First-principles data

vapor-phase protonolysis MeCpPtMe3 + HCl → Pt(CH3)3Cl + MeCpH, MeCpH: 1-methylcyclopentadiene
functional: ωB97X-D3(BJ)
reaction entropy change ΔS at 298 K and a pressure of 1 bar: 52.7 J/(mol K)

aqueous [Ta(C6H6NO6)(OH)2(H2O)], pentagonal bipyramidal, singlet, ligand bound by 1 amine N and 3 carboxyl O; ligand, in any protonation state: nitrilotriacetate
functional: B3LYP-D4/C-PCM with no outer waters
smallest bond length r(Ta–O) to a ligand carboxyl group: 2.031 Å
maximum bond length d(Ta–O) to the ligand's carboxyl oxygen: 2.117 Å
d(Ta–N_amine): 2.404 Å
shortest Ta–O(hydroxo) bond distance: 1.890 Å
length of the longest tantalum–hydroxide bond: 1.954 Å
Ta–O(H2O) bond length: 2.199 Å

Si(CH3)(CHCH2)(ads) → SiCH3(ads) + CH2CH(ads) on Al/Cu-terminated θ CuAl2(101)
functional: optB88-vdW//rev-vdW-DF2
remark: not checked against measurements; the surface itself rearranges
energy change of the surface reaction, each species adsorbed on its own: -0.02 eV

oxygen vacancy in low-density amorphous InGaZnO4 (4.75 g/cm³), structure 8, 168 atoms per cell
functional: HSE06 (relaxed in HSE06) + transition-state theory with r2SCAN prefactors
remark: a learned potential made the glass; not checked against measurements; corrected for the glass's own relaxation; a lower path may be missing
activation energy of diffusion for the defect in the +2 charge state, 100–400 °C: 1.35 eV
log10 of the Arrhenius prefactor of the diffusivity in cm²/s for charge +2 between 100 and 400 °C: -2.6

W substituting for Al at the coincidence interface of Al-terminated θ-CuAl2(001) with Ti(0001), substituting on the most compressed Al site, one solute atom per 1.08 nm², matched at 3:15 surface cells, rotated by 15°, Ti strained by 0.1% and -3.6%
functional: r2SCAN
remark: not checked against measurements; an idealized interface, with no sites tried inside the Ti; the partner has distorted; the host has moments that may be an artifact; the interface was relaxed in a higher electronic state
E_seg vs. substitutional solute in bulk CuAl2 (E_seg < 0: segregation favored): -0.06 eV

Si28B6P4O75 model of BPSG with three B and two P for every 14 Si, reaction B-O + H2S → B-SH + H-O of one molecule with one B-O bond, single site chosen for a low-energy product: bond length 1.36 Å, B under attack bound to 3 O, departing O bound to 1 B and 1 Si with a bond angle of 149°
functional: PBE0-D3(BJ) on r2SCAN+rVV10 geometries
remark: not checked against measurements; the glass is a bond-switching model
insertion energy of the intact molecule from the gas phase to a site beside the bond in the empty glass: -0.33 eV

α-Al2O3 (space group R-3c), interstitial iridium, minimum-energy configuration at every charge state
functional: HSE06
remark: not checked against measurements
ΔE_form at ε_vol = -1.5% (hydrostatic), q = +1, EF at VBM: 492 meV
ΔE_form at ε_vol = +1.5% (hydrostatic), q = +1, EF at VBM: -480 meV
change in defect formation energy at -2% biaxial strain in the (001) plane for charge state +1, with the Fermi level at the VBM: 902 meV
change in defect formation energy at +2% biaxial strain in the (001) plane for charge state +1, with the Fermi level at the VBM: -718 meV
change in defect formation energy at -1% strain under uniaxial stress along [100] for charge state +1, most favorable orientation, Fermi level at the VBM: 133 meV
change in defect formation energy at +1% strain under uniaxial stress along [100] for charge state +1, most favorable orientation, Fermi level at the VBM: -164 meV

amorphous gallium zinc oxide with an atomic Ga:Zn ratio of 1:1, Ga atom (neighbours O at 1.82, 1.82, 1.86 and 1.91 Å; nearest metal Ga at 2.99 Å; 4.97 Å from the defect) at an O vacancy holding one H (charge 0; as H on metal; the missing O was bonded to 1 Ga and 2 Zn; nearest metals Zn at 1.6 Å, Ga at 1.9 Å, Zn at 1.9 Å, Ga at 3.3 Å and Ga at 3.4 Å)
functional: LAK on r2SCAN geometries
remark: a learned potential made the glass; this form is never the stable one in HSE06
integrated s spin density within the atom's PAW sphere: 0.005 electrons
spin-up minus spin-down p occupancy of the atom's PAW sphere: 0.007 electrons
l = 2 spin population in the atom's PAW augmentation sphere: 0.002 electrons

p(2×2)-O on Ru(0001) at a quarter monolayer in hcp hollows, band of the symmetric Si-C stretch of CH3 bonded to Si (one mode per cell) at the reacting site after the step SiMe3(NMe2) → SiMe3* + NMe2*, cell covering 1.0 square nanometres
functional: r2SCAN+rVV10
remark: such values missed their lab check in r2SCAN+rVV10; the product may have lower forms
harmonic frequency: 624 cm^-1
ω_harm (D in place of H): 554 cm^-1

C (space group Fd-3m), Bi on C's site, neutral, 1 unpaired electron, 1e20 defects/cm³
functional: PBEsol (partly with r2SCAN force constants) + T-matrix and Boltzmann transport
remark: the same calculation in r2SCAN missed its lab check; leaves out scattering by the defect's spin or reorientation; from a small supercell, whose images affect the defect strongly
lattice thermal conductivity κL at room temperature for a boundary mean free path of 20 nm: 61.9 W m-1 K-1
lattice thermal conductivity κL at room temperature for a boundary mean free path of 100 nm: 159 W m-1 K-1
lattice thermal conductivity κL at room temperature for a boundary mean free path of 1000 nm: 276 W m-1 K-1

amorphous GeS2, reaction Ge-S + H2S → Ge-SH + H-S of one molecule with one Ge-S bond, at one 2.14 Å bond picked for a low transition state, with the attacked Ge bonded to 3 S, and the leaving S to 2 Ge at an angle of 100° to the bond, at the transition state
functional: r2SCAN+rVV10
remark: a learned potential made the glass; the attacked bond doesn't fully break
q_Bader(attacked Ge): 1.36 e
AIM charge on the departing sulfur atom: -0.62 e
QTAIM charge of the molecule's S atom: -0.27 e
Bader charge q(H) of the transferred atom: 0.24 e

short-circuited Mo(110)/Pca2_1-HfO2(001)/Mo(110) heterostructure, 8 cation planes thick, bcc Mo strained to fit the film, abrupt single-domain model, polarization counted from cubic fluorite, with 1/2 N added for each outermost cation at its top interface, polarized away from the top interface
functional: PBEsol on r2SCAN+rVV10 geometries
remark: not checked against measurements
Φn(top interface) − Φn(stoichiometric top interface): 0.00 eV

reaction Rh(acac)(cod)* + O* → Rh(cyclo[CCH2CH2CHCHCH2CH2CH])(acac)* + OH* on Rh(211), acac: acetylacetonate, cod: 1,5-cyclooctadiene
functional: RPBE//rev-vdW-DF2
remark: this method puts whole depositions too far uphill; an adsorbate's ring lies on the surface, and has nearly left its metal
energy change of the surface reaction, each species adsorbed on its own: -0.44 eV

[Sr(C5H7O2)(OH)(H2O)5] dissolved in water, distorted dodecahedral, singlet, ligand bound by 2 carbonyl O; ligand, in any protonation state: acetylacetonate
functional: B3LYP-D4/C-PCM with no outer waters
O–H bond length for the most positively charged H: 0.969 Å
ZPE correction: 625.4 kJ mol⁻¹
coordination number of the Sr center: 8

4H-SiC, chlorine-for-carbon substitution adjacent to a vanadium-for-silicon substitution, on the hexagonal C and hexagonal Si sites, magnetic moment 2 μB in the 0 charge state and 3 μB in the -1 state, metastable configuration at charge 0
functional: HISS
remark: the spin is unsure; depends on the cell's size; from an extrapolated curve; such barriers missed their lab check, and real ones can be far lower
classical barrier for electron capture at charge state 0 (configuration-coordinate diagram): 0.01 eV

Ba(C4H5O6)(H2O)8⁺ (aq), tricapped trigonal prismatic, singlet, ligand bound by 1 carboxyl O, protonated at alcohol O ×2 and carboxyl O; ligand, in any protonation state: L-tartrate
functional: ωB97M-V/SMD//B3LYP-D4 with no outer waters
E(HOMO): -9.969 eV
LUMO eigenvalue (state may have diffuse character): 0.267 eV
ΔG_solv (implicit solvent): -423.3 kJ mol⁻¹
dipole moment about the center of mass: 25.01 D

gaseous InH2(NiPr2), name: (diisopropylamido)dihydridoindium
functional: G0W0@ωB97X-D3(BJ)//ωB97X-D3(BJ)
vertical ionization energy from occupied level 1 (counted from the HOMO, degenerate levels as one): 7.8 eV

N substituting for O near the interface of Al2O3 on Al0.25Ga0.75N(0001), 1.0 Å into the amorphous Al2O3 from interface 1, the Ga face, (0001), of Al0.25Ga0.75N against Al2O3, at a site bonded to 2 Al + 1 Ga, Fermi level at the VBM of Al0.25Ga0.75N, against N2 molecules and O2 molecules
functional: r2SCAN
remark: one site in one model; includes a wider rearrangement of the stack; not converged with the cell's size; not checked against measurements
formation energy (q = +4): 3.84 eV
formation energy (q = +2): 3.67 eV

amorphous indium gallium oxide with an atomic In:Ga ratio of 2:1, O atom (of a hydroxyl; neighbours In at 2.19 Å (which has 6 O), In at 2.34 Å (6 O), In at 2.49 Å (6 O); H at 0.979 Å; 0.98 Å from the defect) at interstitial H (charge +1; as a hydroxyl; nearest metals In at 2.5 Å, In at 2.7 Å, In at 2.7 Å, In at 2.8 Å and In at 2.9 Å)
functional: r2SCAN with half a core hole
remark: such values missed their lab check; a learned potential made the glass
defect-induced shift of the same atom's O K-edge onset: 2.29 eV
O K-edge XANES centroid shift (same atom, with defect minus without): 1.56 eV

amorphous indium zinc oxide with an atomic In:Zn ratio of 5:1, In atom (bonded to 7 O; 3.60 Å from the defect) at an O vacancy (charge 0; the missing O was bonded to 1 In and 2 Zn; nearest metals Zn at 1.6 Å, Zn at 1.6 Å, In at 1.8 Å, In at 3.1 Å and In at 3.6 Å)
functional: LAK on r2SCAN geometries
remark: such values missed their lab check, which had only other elements; a learned potential made the glass
¹¹⁵In C_Q: -259 MHz

aqueous equilibrium [MoO(OH)3(H2O)] + NO3⁻ + H⁺ ⇌ [MoO(NO3)(OH)2(H2O)2], ligand, in any protonation state: nitrate
functional: r2SCAN-D4/SMD//B3LYP-D4 with no outer waters and a literature proton hydration energy
remark: not checked against measurements, and ωB97M-V/SMD's mean absolute error on binding constants is 9.3 log units
decadic logarithm of Keq at 25 °C: 0.1

zinc-blende InP (space group F-43m), arsenic-for-indium substitution, q = +1, spin S = 1/2
functional: r2SCAN + T-matrix
remark: not checked against measurements; the defect's scattering is probably a little low; a charged defect's resonance can depend on the cell's size; leaves out scattering by the defect's spin or reorientation
frequency of the lowest phonon-scattering resonance, sharp or broad, determined from scattering phase shifts: 2.9 THz

diamond-cubic Ge (space group Fd-3m), Ce on Ge's site
functional: DD-RSH-CAM
remark: an unsure finite-size correction; a charge may not be stable; not converged with the cell's size; this method missed its lab check on levels
zero-phonon energy for electron capture at a centre of charge 0: 0.50 eV
Franck–Condon relaxation energy on electron trapping by the 0 charge state: 0.25 eV
⟨ħω⟩ (e⁻ capture, initial q = 0): 15 meV
S (Huang–Rhys, lower bound) for e⁻ capture at q = 0: 16.2
classical electron capture barrier for charge state 0: 0.06 eV

ferroelectric o-phase (Pca21) HfO2 (001) layer between two grounded Ti-terminated TiN (111) contacts, 8 cation planes thick, rock-salt TiN strained to fit the film, abrupt single-domain model, polarization counted from cubic fluorite, with 1/2 O added and 1/2 H added for each outermost cation at its top interface, at the top electrode
functional: r2SCAN+rVV10
remark: this method missed its lab check; includes any change in the interface's bonding
Φn(P away from electrode) − Φn(P toward electrode): -0.03 eV
effective screening length λ_eff: -0.002 Å

amorphous In-Ga-Zn-O (In:Ga:Zn = 3:2:1), In atom (bonded to 6 O; 3.40 Å from the defect) (the higher in coupling of 2 such) at an O vacancy holding one H (charge +1; as H on metal; the missing O was bonded to 2 In and 1 Ga; nearest metals In at 1.9 Å, In at 2.1 Å, Ga at 2.7 Å, Ga at 3.1 Å and Ga at 3.4 Å)
functional: r2SCAN
remark: such values missed their lab check, which had only other elements; a learned potential made the glass
¹¹⁵In C_Q: -208 MHz
electric-field-gradient (EFG) asymmetry η: 0.40

SiO2 on Si(001) under 1.5% biaxial compression, O atom (bonded to 2 Si at 1.62 to 1.66 Å with an angle of 130°; 3.3 Å from the defect's centre; 0.8 Å into the amorphous SiO2 from the interface) at a Si dangling bond (backed by three Si) (charge 0; spin moment 1 μB; 0.9 Å into the Si from the interface) in a stack
functional: PBEsol ΔSCF on HSE06 geometries
remark: atoms' shifts narrowly missed their lab check; one small model of the interface; the mean of any spin-split line
ΔBE (O 1s, same atom, with defect minus without): -0.02 eV

Si2N2O, recoiling N atom, sinoite structure, axes c < b < a, bonded to 3 Si, 200-atom cell at 0 K, kicked about 3° off [001], 63° from pointing at a bonded neighbour, on a line that passes 0.2 Å from the N atom 4.8 Å ahead
functional: r2SCAN molecular dynamics
remark: this method missed its lab check in oxides; from the kinematics of one head-on collision with a free atom
E_min of H ions to transfer Ed (any surviving defect): 236 eV
E_min of He ions to transfer Ed (any surviving defect): 85.3 eV
E_min of B ions to transfer Ed (any surviving defect): 60.0 eV
E_min of F ions to transfer Ed (any surviving defect): 60.4 eV
E_min of Ar ions to transfer Ed (any surviving defect): 76.7 eV
E_min of As ions to transfer Ed (any surviving defect): 111 eV

second intermediate in the aqueous oxidation of the Si-C bond of Si(OH)F2-CH2SiH3 (a cluster model of SiC or SiCO) by H2O2 with F⁻, 3 further explicit waters, etchant at 1 mol/L, its parts already together, multistep oxidation; at this point: adduct
functional: ωB97M-V/SMD//B3LYP-D4
Wiberg bond order between the central Si and the leaving C: 0.69
IAO partial charge of the central Si: 1.83 e
net atomic charge of the leaving C from IAO population analysis: -1.10 e

monoclinic (P21/c) ZrO2 with Sc on 12.5% of the cation sites and W on 6.25% of the cation sites, stress-free, one quasi-random Zr26Sc4W2O64 cell
functional: r2SCAN+rVV10
mean Bader charge on Sc atoms: 2.13 e
mean Bader charge on Zr atoms: 2.68 e
mean Bader charge on W atoms: 3.13 e
mean Bader charge on O atoms: -1.32 e

Sc,H-codoped monoclinic ZrO2 (P21/c) with Sc on 6.25% of cation sites and H on 3.12% of anion sites, stress-free, Zr30Sc2O62H2 SQS supercell, one configuration
functional: HSE06
remark: not checked against measurements
calculated band gap (counting any defect levels): 5.4 eV

amorphous In-Ga-Zn-O (In:Ga:Zn = 2:1:3), O atom (bonded to 2 In and 2 Zn; 3.79 Å from the defect) at an O vacancy holding one H (charge +1; as H on metal; the missing O was bonded to 3 In and 1 Zn; nearest metals In at 2.0 Å, Zn at 2.3 Å, In at 2.4 Å, In at 2.5 Å and Zn at 2.8 Å)
functional: LAK on r2SCAN geometries
remark: such values missed their lab check; a learned potential made the glass
NQCC C_Q for ¹⁷O: 3.04 MHz

Ga/Gd co-doped rocksalt AlN with 4.17% Ga and 4.17% Gd on the cation sites, stress-free, Al44Ga2Gd2N48 SQS supercell, one configuration
functional: r2SCAN+rVV10
cell volume per cation: 17.24 Å^3